Task: estimate the r2SCAN+SOC result for Ga substituting for Cd (Ga_{Cd}) in CdInSbSe [No. 160] (on 1 of 7 sublattice sites) (remark: doubtful: it includes the strain energy of another functional's geometry).
Answer: substitution energy 1.0 eV

Q: What does r²SCAN give for C substituting for N (C_{N}) (site 4 of 4) in YScN2 [No. 65] (on 1 of 24 sublattice sites)?
A: The substitution energy is 4.1 eV.

Task: estimate the PET-OMAD-S (machine-learned potential) result for Ba4AgGe [No. 15] (remark: without LO-TO splitting).
Answer: highest zone-center phonon 108 cm-1

Task: estimate the r2SCAN+D3(BJ) result for La3Y5Bi4As2Te2 [No. 8] (remark: doubtful: it includes the strain energy of another functional's geometry).
Answer: energy of mixing from La4Bi2AsTe and Y4Bi2AsTe in the P2/m structure 23.68 meV/atom